DFT results

hybrid DFT (HSE06) gives FeAlLa2O6 [Fm-3m] (1 + 1 superlattice) a largest spin moment on one atom of 4.185 μB.